| Formula | Space group | System | Method | Result |
|---|---|---|---|---|
| AgBi2S3F | #11 | - | r2SCAN | lattice constant a 7.366 Å; b-axis length 3.957 Å; unit-cell edge length c 10.92 Å |
| CaIrInGa2Al | Pmma | - | r2SCAN | lattice constant a 7.795 Å; b-axis length 4.180 Å; unit-cell edge length c 7.136 Å; density ρ 7.335 g/cm3; average nearest-neighbor distance 2.640 Å; minimum nearest-neighbour distance 2.402 Å |
| ordered ZnSe0.125Te0.875 | #8 | - | r2SCAN | lattice constant a 14.07 Å; b-axis length 8.547 Å; unit-cell edge length c 10.21 Å |
| YPSe | P21/m | - | PBEsol | lattice constant a 3.820 Å; b-axis length 3.730 Å; unit-cell edge length c 8.569 Å; density ρ 5.411 g/cm3; average nearest-neighbor distance 2.668 Å; mean interatomic distance between selenium and its 5 nearest neighbouring atoms 2.870 Å |
| magnesium acetylide (MgC2) | #136 | point defect Fe_{Mg}, 1-in-16 replacement | r2SCAN | lattice constant a 3.926 Å; unit-cell edge length c 4.859 Å; mean distance between the dopant and its 2 nearest neighbours 1.976 Å; volumetric strain based on volume per atom -2.040 % |
| Y3Ir2Pd | #65 | point defect Co_{Ir}, with 25% cobalt | r2SCAN | lattice constant a 4.879 Å; b-axis length 14.60 Å; unit-cell edge length c 3.436 Å; mean distance between the dopant and its 8 nearest neighbours 2.976 Å; volumetric strain based on volume per atom 0.144 % |
| NbV2C | #63 | point defect W_{V}, 1-in-12 replacement | r2SCAN | lattice constant a 3.095 Å; b-axis length 8.919 Å; unit-cell edge length c 6.950 Å; mean distance between the dopant and its 5 nearest neighbours 2.346 Å; volumetric strain based on volume per atom 1.264 % |
| TiTa2NbMo4 | R-3m | - | r2SCAN | lattice constant a 4.533 Å; unit-cell edge length c 22.14 Å; density ρ 11.21 g/cm3; average nearest-neighbor distance 2.755 Å; minimum nearest-neighbour distance 2.740 Å |